DFT results

formula & space group & system & method & result \\
\hline
Ge3Si3N8 & R3 & +2.25% biaxial strain in the (0001) plane & PBE & lattice constant a 9.653 Å; lattice constant c 5.740 Å; density 4.455 g/cm³; mean distance to the nearest neighbour 1.793 Å; shortest distance from Ge to its first shell of neighbours 1.851 Å; longest distance from Ge to its first shell of neighbours 1.892 Å \\
InGaP2 (indium gallium phosphide) & Pmn21 & -2.25% biaxial strain in the (001) plane & PBE & lattice constant a 3.953 Å; lattice constant b 7.944 Å; lattice constant c 5.845 Å; density 4.460 g/cm³; mean distance to the nearest neighbour 2.410 Å; shortest distance from In to its first shell of neighbours 2.532 Å \\
Al4HfZrC5 (aluminum hafnium zirconium carbide) & R3m & -3% biaxial strain in the (0001) plane & r²SCAN & lattice constant a 3.228 Å; lattice constant c 41.40 Å; density 5.838 g/cm³; mean distance to the nearest neighbour 2.048 Å; shortest distance from C to its first shell of neighbours 1.896 Å; longest distance from C to its first shell of neighbours 2.346 Å \\
Sr2TiNbO6 (strontium titanium niobium oxide) & P4/mmm & - & PBE & lattice constant a 4.007 Å; lattice constant c 8.009 Å; density 5.321 g/cm³; mean distance to the nearest neighbour 2.149 Å \\